Cs2ReCl6 (Fm-3m) | r2SCAN+rVV10 | crystallographic density Dx 4.20 g/cm^3 | energy relative to the most stable decomposition products -134 meV per atom | E_coh 3.65 eV atom⁻¹
TlSeCl (P2, No. 3) | r2SCAN+rVV10 | modulus of rigidity (G) 8.6 GPa | elastic modulus (E) 22.3 GPa
ScPd (Pm-3m) | r2SCAN | phonon-limited resistivity at 300 K along the most conductive direction (r2SCAN) 10.77 μΩ-cm
PtSnSe (Pca21) | r2SCAN | ε_inf 20.47 | frequency of the lowest Γ-point optical mode 82 cm-1 | highest zone-centre phonon wavenumber with the longitudinal-optical (LO) correction 218 cm-1